DFT results

AgNiPt₆ [P4/mmm, tetragonal]; r2SCAN; magnetic moment: 0.00 μB per atom
Ba₂InO₆Ti [Fm3̄m, cubic]; r2SCAN; magnetic moment: 0.10 μB per atom
EuH₆IrK [F4̄3m, cubic]; r2SCAN; magnetic moment: 0.78 μB per atom
K₃PuSe₆Y₂ [C2/m, monoclinic]; r²SCAN+rVV10; magnetic moment: 0.42 μB per atom